Compound  Space group  System  Theory  Electrical resistivity at 300 K [μΩ-cm]
tetragonal RhCaP  I41md, no. 109  -  PBEsol  70.9
tetragonal AgZnCaSi2  I-4m2, no. 119  -  PBEsol  11.5
cubic ordered Mg0.5Zn0.5Pt3  Fm-3m, no. 225  -  r2SCAN  16.1
WTiSiGe3  Amm2  -  PBEsol  14.5
orthorhombic Ir2MoTa  Cmmm, no. 65  -  r2SCAN  13.2
orthorhombic AlV3  Cmmm, no. 65  -  r2SCAN  46.4
rhombohedral Ag3Sc2Mg2  R-3m, no. 166  -  PBEsol  28.0
cubic Cu7Ir  Fm-3m, no. 225  -  PBEsol  7.7
Hf2MoCu  P4/mmm  on the lattice of Hf2MoPt  PBEsol  26.6
orthorhombic MoHfB2  Amm2, no. 38  on the lattice of TaMoB2  r2SCAN  12.6
trigonal Ga2Au2YSr  P-3m1, no. 164  -  r2SCAN  29.0
TaTiSi2  Pmn21  on the lattice of ZrTiSi2  r2SCAN  38.5